Calculated properties

wurtzite GaN (space group P63mc), As on N's site next to B on Ga's site, charge +2, atom: As with 1 N at 2.10 Å, 1 B at 2.16 Å and 3 Ga at 2.30 to 2.49 Å, part of the defect | r²SCAN ΔSCF (remark: such values missed their lab check) | As 3d XPS chemical shift vs. As on the Ga site (q = +2): -3.02 eV | initial-state term of ΔEB(As 3d) (reference: As on the Ga site, defect charge +2): -2.90 eV | final-state contribution to the As 3d core-level shift relative to As on the Ga site in charge state +2: -0.12 eV
gallium arsenide, Si_Ga–Si_As, charge 0, atom: As with 1 Si at 2.40 Å and 3 Ga at 2.48 to 2.49 Å, 2.4 Å from the defect | HSE06 ΔSCF on r²SCAN geometries (remark: such values missed their lab check; one k-point can split like atoms by about 0.3 eV) | ΔBE(As 3d) vs. defect-free bulk: 0.32 eV
aluminum arsenide, V_As–C_As, charge 0, atom: As with 4 Al at 2.46 to 2.49 Å, 3.9 Å from the defect | HSE06 ΔSCF on r²SCAN geometries (remark: such values missed their lab check; one k-point can split like atoms by about 0.3 eV) | ΔBE(As 3d) vs. defect-free bulk: 0.13 eV
CuAu-I ordered InGaAs2, V_As–Te_As, In and Ga in alternate (001) planes (the real alloy is mostly random), charge +2, atom: As with 2 Ga at 2.41 to 2.49 Å and 2 In at 2.64 to 2.67 Å, 4.0 Å from the defect | PBEsol ΔSCF on r²SCAN geometries (remark: such values missed their lab check; one k-point can split like atoms by about 0.3 eV) | ΔBE(As 3d) vs. defect-free bulk: 0.50 eV